Simulation summary

1. MgAl$_2$O$_4$ [Cmcm]: PBEsol energy per atom referenced to the Fd$\bar{3}$m structure 86.54 meV atom⁻¹